{"compound": "Al5P3AsSb", "space_group": "R3m", "system": "(11-20) surface, 8.0 Å film", "method": "mTASK", "ionization potential (IP) [eV]": 5.39}
{"compound": "ordered W0.75Mo0.25S1.75Se0.25", "space_group": "Pm", "system": "freestanding sheet, N = 2 layers", "method": "HSE06@PBE", "remark": "doubtful", "ionization potential (IP) [eV]": 5.23}
{"compound": "ordered AlP0.5As0.5", "space_group": "I-42d", "system": "(110) slab, 5.9 Å slab", "method": "HLE16", "ionization potential (IP) [eV]": 6.67}
{"compound": "silver nickelate (AgNiO2)", "space_group": "C2/c", "system": "(001) slab, 7.4 Å slab", "method": "hybrid DFT (HSE06)", "ionization potential (IP) [eV]": 6.06}
{"compound": "ordered In0.4Al0.6P", "space_group": "R3m", "system": "(11-20) slab, 4.0 Å slab", "method": "hybrid DFT (HSE06)", "ionization potential (IP) [eV]": 6.22}
{"compound": "SrZrPI", "space_group": "R3m", "system": "(11-20) surface, 8.1 Å film", "method": "DFT-PBEsol", "ionization potential (IP) [eV]": 2.44}
{"compound": "Ba2Se3", "space_group": "P-1", "system": "(001) surface, 19.5 Å film", "method": "DFT-PBEsol", "ionization potential (IP) [eV]": 3.94}
{"compound": "CuAsSe2", "system": "(100) surface slab, around 8 Å in thickness, indices relative to the ordered structure's axes", "method": "DFT (LDA)", "ionization potential (IP) [eV]": 5.10}
{"compound": "Sr2SbSnP", "space_group": "P21/m", "system": "(010) surface, 4.4 Å film", "method": "DFT (r2SCAN)", "ionization potential (IP) [eV]": 4.10}
{"compound": "K2Po", "space_group": "Fm-3m", "system": "(111) surface, 14.3 Å film", "method": "DFT-PBEsol", "ionization potential (IP) [eV]": 3.55}
{"compound": "LiCrBr4", "system": "freestanding sheet", "method": "DFT-PBEsol", "ionization potential (IP) [eV]": 6.05}
{"compound": "Sb2SSeTe", "system": "neutral Se-on-S antisite defect (Se_S) (site 2 of 2) in a sheet, 20-site supercell", "method": "hybrid DFT (HSE06)", "ionization potential (IP) [eV]": 5.34}
{"compound": "ScInSb6Se8Te4", "system": "freestanding sheet", "method": "hybrid DFT (HSE06)", "remark": "doubtful", "ionization potential (IP) [eV]": 5.92}
{"compound": "PbSnTe2", "space_group": "R3m", "system": "(11-20) surface, 8.8 Å film", "method": "DFT (r2SCAN)", "ionization potential (IP) [eV]": 4.75}
{"compound": "SrAu2SnSe4", "space_group": "I222", "system": "(010) slab, 7.9 Å slab", "method": "SOGGA", "ionization potential (IP) [eV]": 5.53}
{"compound": "AgBSe2", "space_group": "I-42d", "system": "(110) surface, 8.0 Å film", "method": "DFT-PBEsol", "ionization potential (IP) [eV]": 5.35}
{"compound": "Li4UO5", "space_group": "I4/m", "system": "(110) slab, 18.9 Å slab", "method": "r²SCAN+SOC", "ionization potential (IP) [eV]": 5.35}
{"compound": "Sn3ZnO4", "space_group": "Amm2", "system": "freestanding sheet, N = 3 layers", "method": "r²SCAN+D3(BJ)", "remark": "doubtful", "ionization potential (IP) [eV]": 3.98}
{"compound": "Ba2MgSeO6", "space_group": "Fm-3m", "system": "(110) slab, 5.6 Å slab", "method": "hybrid DFT (HSE06)", "ionization potential (IP) [eV]": 6.17}
{"compound": "lithium azide (LiN3)", "space_group": "C2/m", "system": "(010) surface, 9.9 Å film", "method": "HISS", "ionization potential (IP) [eV]": 7.12}
{"compound": "KCl2", "space_group": "C2/m", "system": "(010) slab, 4.3 Å slab", "method": "DFT-PBEsol", "ionization potential (IP) [eV]": 6.42}
{"compound": "CuGaSTe", "space_group": "Cc", "system": "(010) slab, 12.0 Å slab", "method": "DFT-PBEsol", "ionization potential (IP) [eV]": 5.09}
{"compound": "Bi3AsSe3", "space_group": "P21/m", "system": "(010) slab, 4.2 Å slab", "method": "DFT (LDA)", "ionization potential (IP) [eV]": 5.06}
{"compound": "Sr4SbTe2Cl", "space_group": "I4/mmm", "system": "(100) surface, 13.0 Å film", "method": "PBEsol+D3(BJ)", "ionization potential (IP) [eV]": 3.45}
{"compound": "LuTlPo2", "space_group": "R-3m", "system": "(11-20) slab, 6.6 Å slab", "method": "hybrid DFT (HSE06)", "ionization potential (IP) [eV]": 4.45}
{"compound": "LiCl", "space_group": "P63/mmc", "system": "(11-20) surface, 10.6 Å film", "method": "DFT (r2SCAN)", "ionization potential (IP) [eV]": 8.20}
{"compound": "Mg3HfTi2N6", "space_group": "C2/m", "system": "(010) surface, 4.6 Å film", "method": "optB88-vdW", "ionization potential (IP) [eV]": 4.13}
{"compound": "ordered Sc0.4In0.6N", "space_group": "R3m", "system": "(11-20) slab, 5.2 Å slab", "method": "DFT-PBEsol", "ionization potential (IP) [eV]": 4.46}
{"compound": "NaLiZnSe2", "space_group": "C2/m", "system": "(010) slab, 4.0 Å slab", "method": "DFT (r2SCAN)", "ionization potential (IP) [eV]": 5.35}
{"compound": "ordered MoSe1.6Te0.4", "system": "freestanding sheet", "method": "DFT (LDA)", "ionization potential (IP) [eV]": 5.43}
{"compound": "HfPtSe2Te2", "space_group": "Cm", "system": "sheet, 3 layers", "method": "r²SCAN+D3(BJ)-ATM", "remark": "doubtful", "ionization potential (IP) [eV]": 5.05}
{"compound": "zinc blende cadmium selenide", "space_group": "F-43m", "system": "(110) slab, 6.5 Å slab", "method": "DFT (LDA)", "ionization potential (IP) [eV]": 5.69, "measured": "CdSe (phase not stated): ionisation energy = 6.62 eV (single crystal, (110) face, 1x1 surface)"}